Simulation summary

zinc blende BP (F-43m) was studied in GW (G0W0@PBE), where its calculated band gap equals 1.91 eV. In experiments on it, the band gap is 2.0 eV (zinc blende).
Within DFT-PBE, trigonal Ta6CN2 (P312) is found to have an energy of formation of -0.84 eV/atom.
orthorhombic ZrGeH2 (Pmm2) was studied in DFT-PBE, where its density equals 5.329 g/cm³, its mean distance to the nearest neighbour equals 1.931 Å, its lattice constant a equals 3.243 Å, its lattice constant b equals 3.506 Å, its lattice constant c equals 13.64 Å and its mean distance from the Ge site to its 4 nearest neighbours equals 2.084 Å.
Within DFT (LDA), InGaO3 (Pnma) (remark: doubtful: it includes the strain energy of another functional's geometry) is found to have an energy of formation of -2.00 eV/atom.
Within DFT-PBEsol, monoclinic In3Ga2N5 (Cm) (under uniaxial strain of +1.5% in the [010] direction) is found to have an energy relative to the unstrained cell of 1.713 meV/atom and a uniaxial stress, positive in tension of 2.707 GPa.
orthorhombic HfZr2TiS8 (Amm2) was studied in vdW-DF (remark: doubtful: it relaxed to a cell whose proportions differ from the given one's by over 8%), where its energy of formation equals -1.67 eV/atom.
trigonal Al3P2As (P3m1) was studied in PET-OMAD-S (machine-learned potential), where its elastic constant C44 equals 35.41 GPa.
Within DFT-HSE06, orthorhombic tridymite (SiO2) (C2221) is found to have a calculated band gap of 7.34 eV. As measured, SiO2 (amorphous, fused silica) has a band gap of 9.0 eV (298 K).
orthorhombic Ba3HfZr2O9 (Cmmm) was studied in MACE-MPA-0 (machine-learned potential), where its volume equals 15.2 Å³/atom.
PbGeTi2O6 (P4/mmm) was studied in DFT-PBEsol, where its volume equals 11.7 Å³/atom.
Na3Cl2I (P-6m2) was studied in MACE-MPA-0+D3(BJ) (machine-learned potential), where its elastic constant C44 equals 2.60 GPa.
L10 MnNi was studied in DFT (LDA), where its density of states within about 0.4 eV of the Fermi level equals 0.960 states/eV per atom and its largest spin moment on one atom equals 3.082 μB.
BC8 Ge was studied in DFT-PBEsol (remark: without LO-TO splitting), where its top optical phonon equals 253 cm-1. As measured, Ge (diamond, Fd-3m) has a highest zone-centre phonon of 300.6 cm⁻¹ (Raman).
monoclinic PbMgSSe (Pm) was studied in rev-vdW-DF2, where its lattice constant a equals 4.148 Å, its lattice constant b equals 4.118 Å, its lattice constant c equals 11.61 Å, its density equals 5.737 g/cm³, its mean distance to the nearest neighbour equals 2.746 Å and its β of the conventional cell equals 90.13 °.
trigonal Cd2HgZnTe4 (P3m1) (P3m1 configuration, 30% heteroatomic pairs) was studied in DFT-r2SCAN, where its volume equals 33.6 Å³/atom.
rhombohedral Zn7Se2Te5 (R3m) ((0001) biaxial strain, ε = -2.4%) was studied in DFT-PBE, where its lattice constant a equals 4.186 Å, its lattice constant c equals 74.41 Å, its density equals 5.532 g/cm³, its mean distance to the nearest neighbour equals 2.565 Å, its shortest distance from Zn to its first shell of neighbours equals 2.480 Å and its longest distance from Zn to its first shell of neighbours equals 2.674 Å.
hexagonal GaTe was studied in DFT (LDA) (remark: doubtful: it includes the strain energy of another functional's geometry), where its energy relative to the P-6m2 structure equals 0.48 meV/atom.
Within DFT-PBEsol, monoclinic Na3F2Cl (C2/m) is found to have a bulk modulus of 34 GPa.
Within DFT-PBEsol, monoclinic GeTi3O8 (C2) is found to have a density of 2.036 g/cm³, a mean distance to the nearest neighbour of 1.776 Å, a lattice constant a of 8.249 Å, a lattice constant b of 8.250 Å, a lattice constant c of 8.250 Å and a β of the conventional cell of 90.01 °.
Within DFT-PBEsol, trigonal AlBN2 (P3m1) ((0001) biaxial strain, ε = -2.4%) is found to have a static permittivity of 9.6.
orthorhombic CrCoAs2 (Pmc21) was studied in SCAN, where its density of states within about 0.2 eV of the Fermi level equals 0.351 states/eV per atom, its spin polarisation near the Fermi level equals -35.05 % and its largest spin moment on one atom equals 2.549 μB.
Within DFT-PBEsol, orthorhombic ZnBi (Pbca) is found to have a lattice constant a of 6.379 Å, a lattice constant b of 7.946 Å, a lattice constant c of 8.294 Å, a density of 8.670 g/cm³, a mean distance to the nearest neighbour of 2.686 Å and a shortest distance from Bi to its first shell of neighbours of 2.730 Å.
Within DFT-PBEsol, cubic WO3 is found to have a bulk modulus of 250 GPa. Experimentally, WO3 (P21/c) has a bulk modulus of 27 GPa.
orthorhombic Sn3Si5 (Cmm2) (+2% [100] uniaxial strain, lateral dimensions fixed) was studied in DFT-PBEsol, where its energy relative to the unstrained cell equals 3.475 meV/atom and its uniaxial stress, positive in tension equals 2.353 GPa.